{"formula": "CuPbPF", "sg": "P4/mmm", "case": "same cell size and shape as SnCuPF", "xc": "DFT-LDA", "D(E) averaged from about 0.2 eV below to about 0.2 eV above E_F [states/eV per atom]": 0.166, "mean Fermi velocity ⟨v_F⟩ [10⁵ m/s]": 11.68}
{"formula": "NbTiGe4", "sg": "F222", "case": "under biaxial strain of -4.5% in the (001) plane", "xc": "DFT (r2SCAN)", "D(E) averaged from about 0.2 eV below to about 0.2 eV above E_F [states/eV per atom]": 0.319}